DFT results

gaseous AsO2Br, name: bromodioxoarsenic by ωB97X-D3(BJ) => Hirshfeld charge on As 0.64 e, q_Hirshfeld per O atom -0.33 e, Hirshfeld charge on Br 0.03 e
substitutional C on the Si site with added H near the SiO2/4H-SiC{0001} interface, at a depth of 0.8 Å in 4H-SiC, measured from interface 1 between its Si face (0001) and SiO2 by r2SCAN meta-GGA (remark: one site in one model; the passivant doesn't stay bonded at the defect; not checked against measurements) => passivation energy (negative if exothermic) relative to molecular H2, for EF at the 4H-SiC mid-gap -0.37 eV
Cl-covered Si(001)-2×1, strained by −1.5% in its plane, reaction GeH4(g) + Cl* → H* + GeH3Cl(g) (exchange with a surface group; the two bonds swap partners) at a surface Si atom, 2.29 nm² cell by HSE06-D3(BJ)//r2SCAN+rVV10 (remark: not checked against measurements; includes a rearrangement after desorption) => E_des of the gaseous product -0.01 eV
hydroxylated HfO2(-111) in the monoclinic phase, with terminal OH at 2.3 per nm², bridging OH at 2.3 per nm² and H2O at 2.3 per nm², etch step HF(g) → F (on 1 Hf) + H (on 1 O) (HF splitting its H-F bond, starting over Hf and O), 1.31 nm^2 surface supercell by r2SCAN+rVV10 (remark: not checked against measurements; no saddle was found; the barrier from the intact adsorbed state is unknown) => activation energy referenced to the starting configuration of the path 0.00 eV
gas-phase dissociative electron attachment e⁻ + SiMe(NH2) → SiMe + NH2⁻ by B2GP-PLYP-D3(BJ)//ωB97X-D3(BJ) (remark: not checked against measurements) => thermochemical threshold at 0 K 3.82 eV
La2C2Cl (space group C2/c), r2SCAN-optimized geometry with lattice parameters b < c < a by LAK => vF (Fermi-surface average) 6.82 ×10⁵ m/s
substitution step from [Hf(OH)4(H2O)2] + CH2O2 to [Hf(CHO2)(OH)3(H2O)2] + H2O in water, ligand, in any protonation state: formate by r2SCAN-D4/SMD//B3LYP-D4 with no outer waters (remark: not checked against measurements, and ωB97M-V/SMD's mean absolute error on binding constants is 8.1 log units) => log Keq at 25 °C 6.6
Cl⁺ fragment ion production via e⁻ + NbF2Cl2 → NbF2Cl + Cl⁺ + 2e⁻ in the gas phase by B2GP-PLYP-D3(BJ)//ωB97X-D3(BJ) (remark: not checked against measurements) => thermochemical threshold at 0 K 17.00 eV
interstitial H near the a-SiO2/a-InGaZnO4 interface, depth of 1.5 Å in amorphous SiO2 from interface 1, 1 O neighbor(s) in charge state +1, 1 In and 1 Zn neighbor(s) in charge state -1 by HSE06 hybrid DFT (remark: one site in one model; one charge is only metastable; not converged with the cell's size; its depth differs with its charge; this method missed its lab check) => thermodynamic transition level ε(+1/-1) relative to the valence band maximum of amorphous InGaZnO4 4.28 eV, thermodynamic transition level (+1/-1), energy below the conduction band minimum of amorphous InGaZnO4 -1.66 eV, thermodynamic transition level ε(+1/-1) relative to the valence band maximum of amorphous SiO2 4.76 eV, thermodynamic transition level (+1/-1), energy below the conduction band minimum of amorphous SiO2 2.71 eV
amorphous Al2O3 with 7.2 OH/nm², reaction Ru(tmm)(CO)3 → Ru(tmm)(CO)2* + CO (Ru(tmm)(CO)3 = tricarbonyl(trimethylenemethane)ruthenium) at a full inhibitor layer of ethanol (bound by EtOH + OH* → C2H5O* + H2O; 5.4 per nm²), less one molecule per cell,, simulation cell cross-section 1.11 nm² by optB88-vdW//r2SCAN+rVV10 (remark: not checked against measurements; a product has no bond to the surface, and might desorb; one patch of a glass that a learned potential made; the slab has a lower form) => reaction energy with the products still adsorbed, referenced to the separated reactants 1.70 eV, overall energy change of reaction from isolated reactants to isolated products 1.71 eV
Si substituting for W at the coincidence interface of tetragonal WSi2(110) with Ti-terminated TiN(111), most stable site, one antisite atom per 0.71 nm², matched at 4:9 surface cells, rotated by 0.2°, TiN strained by 1.2% and 0.4% by r2SCAN meta-GGA (remark: an idealized interface, with no sites tried inside the TiN) => d_min(Si-Si) from the antisite atom 2.35 Å, r_min(Si-Ti), measured from the antisite atom 2.58 Å, r_min(Si-W), measured from the antisite atom 2.88 Å, q_Bader(Si antisite) -0.46 e, μ_Hirshfeld of the Si antisite 0.00 μ_B, site volume of the Si antisite atom by Voronoi analysis 14.3 Å3
gas-phase reaction Si(CH2Ph)F3 → SiF3 + CH2Ph by CCSD(T)//PBE0-D3(BJ) => bond dissociation enthalpy (BDE) at 298 K 365.7 kJ/mol
In-Zn-O in the amorphous phase (In:Zn at. ratio 1:2), In atom (bonded to 4 O and 1 H; to 5 O without the defect; 1.93 Å from the defect) at an O vacancy holding one H (charge +1; as H on metal; the missing O was bonded to 4 In; nearest metals In at 1.9 Å, In at 2.2 Å, In at 2.5 Å, Zn at 2.9 Å and In at 2.9 Å) by r2SCAN meta-GGA (remark: not checked against measurements; a learned potential made the glass; without the cell's charged background, about 0.2 eV higher per unit of positive charge; with the core hole its sign may differ) => initial-state In 1s core-level shift (CLS) from the mean In binding energy in the defect-free film 0.85 eV, defect-induced initial-state shift in the In 1s binding energy of the same atom 0.42 eV
the gas-phase silylation TiI4 + Si2Cl6 → Ti(SiCl3)I3 + SiCl3I by transition-state theory with Eckart tunneling on ωB97M-V//ωB97X-D3(BJ) (remark: not checked against measurements) => decadic logarithm of the reaction rate constant in cm³ per molecule per second at 100 °C in the high-pressure limit -47.3, decadic logarithm of the reaction rate constant in cm³ per molecule per second at 200 °C in the high-pressure limit -40.7, decadic logarithm of the reaction rate constant in cm³ per molecule per second at 300 °C in the high-pressure limit -36.3, decadic logarithm of the reaction rate constant in cm³ per molecule per second at 400 °C in the high-pressure limit -33.1
quartz (silica) (space group P3_221), As-for-O substitution, net magnetization 1 μB (q = +2), 0 μB (q = +1), metastable geometry for q = +1 by HISS (remark: it has rearranged away from the named sites; a lower state was found; such barriers missed their lab check, and real ones can be far lower) => height of the crossing point above the initial-state minimum in the configuration coordinate diagram, hole capture at q = +1 2.27 eV, non-radiative hole-capture barrier by Marcus theory, starting from charge state +1 2.01 eV
clean Cu(111) surface, bis(dimethylamino)dimethylsilane adsorbed, 0.88 nm² slab cell, gas phase at 10 Pa by transition-state theory on r2SCAN+rVV10 => log10 of the equilibrium fractional coverage by the intact molecule at 250 °C, ignoring reactions -5.1
the aqueous cleavage of the Si-Si bond of Si(SiH3)3-SiH3 (a cluster model of silicon) by F⁻, 3 further explicit waters, etchant at 1 mol/L, direct path with no adduct by LC-ωPBE-D3(BJ)/SMD//B3LYP-D4 (remark: this method missed its lab check) => Gibbs energy change ΔG for forming the prereaction complex from the separated reactants at 25 °C 38.9 kJ/mol, Gibbs free energy of the first transition state (Si-F bond formation and Si-Si bond cleavage) relative to the separated reactants at 25 °C 153.9 kJ/mol, Gibbs free energy of the intermediate (bond cleaved, new group on the central atom) relative to the separated reactants at 25 °C 141.6 kJ/mol, Gibbs free energy of TS2 (Si–O bond formation with H transfer) relative to the separated reactants at 25 °C 147.3 kJ/mol, Gibbs free energy of the product complex relative to the separated reactants at 25 °C 22.1 kJ/mol
the gas-phase ion-pair formation e⁻ + ZnMe(SiMe3) → Zn(SiMe3)⁺ + CH3⁻ + e⁻ by PBE0-D3(BJ)//ωB97X-D3(BJ) (remark: not checked against measurements) => thermochemical threshold at 0 K 8.86 eV
elementary step NH3* → NH2* + H* on CH2CHCHCH2-covered Ru(0001) with 2.0 preadsorbed CH2CHCHCH2 per nm², cell cross-section 1.02 nm^2 by harmonic transition-state theory on optB88-vdW//rev-vdW-DF2 (remark: the same calculation in rev-vdW-DF2 missed its lab check on clean surfaces' barriers; any barrier to entering the layer is left out) => log10 of the reactive sticking coefficient at 300 °C, neglecting site blocking by the layer -4.3
CH3CH2CH2CH2/Mo(110) adsorption system by r2SCAN+rVV10//rev-vdW-DF2 (remark: the same calculation in rev-vdW-DF2 missed its lab check) => ΔEf [CH4(g)/H2(g) reference] 1.54 eV
BaMo3Se3 (space group P6_3/m), crystal structure from r2SCAN by LAK + Boltzmann transport with a constant mean free path (remark: the same calculation in r2SCAN missed its lab check; the mean Hall coefficient's sign depends on the scattering that is assumed; may not be converged; so anisotropic that a polycrystal's value can lie far from the mean; numerically unsure, as it hardly conducts in one direction) => normal Hall coefficient at 295 K (low field along a, negative for n-type conduction) -9.06 ×10⁻¹⁰ m³/C, ordinary Hall resistivity per unit field ρH/B at 295 K for weak B along c (negative for electron-like conduction) -204 ×10⁻¹⁰ m³/C, directionally averaged low-field Hall coefficient R0 at T = 295 K -74.1 ×10⁻¹⁰ m³/C
H3PO4-facilitated splitting of the Si–N linkage of SiF3-NHSiH3 (a molecular model of silicon nitride) by water in aqueous media, associative attack at 1 molar etchant, with 3 more water molecules included explicitly by ωB97M-V/SMD//B3LYP-D4 (remark: this method missed its lab check; ωB97M-V's Si-N barriers are far below those from measured etch rates) => in vacuo electronic energy contribution to the free energy of activation at 25 °C 0.3 kJ/mol, solvation part of ΔG_act (continuum model, T = 25 °C) -24.9 kJ/mol, ΔZPE‡ at 25 °C 2.0 kJ/mol, thermal contribution to the activation enthalpy (excluding zero-point energy) at 25 °C -5.7 kJ/mol, entropic component of the activation free energy (−TΔS, 25 °C) 67.4 kJ/mol
magnesium oxide, Ga-for-Mg substitution, chemical potentials referenced to the elemental phases by rev-vdW-DF2 with HSE06 band edges (remark: not checked against measurements) => defect formation enthalpy with the Fermi energy at midgap 2.51 eV, thermodynamically stable charge state at EF = E_VBM + Eg/2 1 e
low-density a-InGaZnO4 (ρ = 4.75 g/cm³), In atom (bonded to 5 O; 2.95 Å from the defect) at interstitial H (charge +1; as a hydroxyl; nearest metals Ga at 2.4 Å, In at 2.7 Å, Zn at 2.9 Å, In at 2.9 Å and Zn at 3.2 Å) by r2SCAN meta-GGA (remark: not checked against measurements; a learned potential made the glass; without the cell's charged background, about 0.2 eV higher per unit of positive charge; with the core hole its sign may differ) => initial-state In 1s core-level shift (CLS) from the mean In binding energy in the defect-free film -0.60 eV, defect-induced initial-state shift in the In 1s binding energy of the same atom 0.23 eV
alpha-arsenic triselenide, Br-for-Se substitution, 4e position, CN = 2 (As), average neighbour distance 2.43 Å by DD-RSH-CAM (remark: this method missed its lab check on levels) => 0–0 transition energy for hole capture starting from charge state 0 1.16 eV, lattice relaxation energy for hole capture by the 0 charge state 0.50 eV, ⟨ħω⟩ (h⁺ capture, initial q = 0) 11 meV, lower bound on the Huang–Rhys factor S for hole capture in charge state 0 44.2, classical barrier ΔEb for non-radiative hole capture in the 0 charge state 0.22 eV, emission peak energy for radiative hole capture in charge state 0 0.66 eV
reaction Ni(Me-amd)* → Ni(CH3NC(CH2)NCH3)* + H* on Si-terminated NiSi2(111), Me-amd: N,N'-dimethylacetamidinate by harmonic transition-state theory on rev-vdW-DF2 (remark: this method missed its lab check on barriers) => lg(k_fwd/s⁻¹) at 200 °C -2.2, lg(k_fwd/s⁻¹) at 300 °C 0.3, lg(k_fwd/s⁻¹) at 400 °C 2.0, log10(k_rev/s⁻¹) at 300 °C, per site at unit coverages 8.1
clean RuAl(110) with adsorbed MoOCl4, adsorbed without dissociation, 1.00/nm² by r2SCAN+rVV10 (remark: this method missed its lab check; at best metastable, as a reacted form is lower in r2SCAN+rVV10) => adsorbate binding energy Eb (more negative = stronger binding) -4.28 eV
H-covered 4H-SiC(0001), reaction NH3(g) + H* → NH2* + H2(g) (exchange with a surface group; the two bonds swap partners) at a surface Si atom, periodic surface cell, 0.98 nm² by r2SCAN+rVV10 => d(N-Si) of the new bond, product 1.71 Å
wurtzite AlN co-doped with B (12.5% of cation sites) and Gd (12.5% of cation sites), zero stress, one Al36B6Gd6N48 special quasirandom structure (SQS), single-domain by HSE06 hybrid DFT (remark: not checked against measurements) => e33 piezoelectric coefficient 1.59 C/m², e31 piezoelectric coefficient -0.59 C/m², e15 piezoelectric coefficient -0.45 C/m², e31,f -1.25 C/m²
Cu3Al (space group Pmmn), interstitial Cu, with the a axis shorter than b by PBEsol + defect scattering theory (remark: not checked against measurements; may not be converged with the cell's size; a host atom left its site as it relaxed; another form has nearly the same energy) => direction-averaged residual resistivity per atomic percent in the dilute limit 6.07 μΩ cm per at.%
aluminum–tungsten neutral-atom pair in isolation, different orbitals for different spins, lowest state found by scalar-relativistic CCSD(T) (remark: unlike r2SCAN's) => N↑ − N↓ at 0.6 Å separation 3, N↑ − N↓ at 0.7 Å separation 3, N↑ − N↓ at 1.1 Å separation 1
reaction Al(C2H5)2(Cp)* → Al(C2H5)(Cp)* + C2H5* on Al/Ni-terminated NiAl(110) by r2SCAN+rVV10//rev-vdW-DF2 (remark: the same calculation in rev-vdW-DF2 missed its lab check) => ETS − EIS, with the adsorbed reactant as initial state 0.59 eV, TS energy vs. gas-phase reactant -1.13 eV